Within r2SCAN+rVV10, Cd3Te2Se in Cc, monoclinic is found to have a per-atom electron population of the occupied Se(4p) states of 5.2 and a centroid of the occupied Se 4p PDOS (E_VBM = 0) of -2.35 eV.